Simulation summary

formula & space group & system & theory & result \\
\hline
Cu$_2$CdSnTe$_{0.4}$S$_{3.6}$ & I-42m & random mixed crystal & r2SCAN+rVV10 & mixing energy 13.4 meV/atom; interaction parameter 0.297 eV per shared site; density 5.02 g/cm³; volume above Vegard's law -0.1 % \\
hexagonal C$_2$MgZr$_3$ & P6$_3$/mmc & (10-11) face, Mg (out of MgZrC) termination above Zr, ZrC (out of MgZrC), Zr, C, MgC (out of MgZrC) and Zr & r2SCAN meta-GGA & work function 3.36 eV \\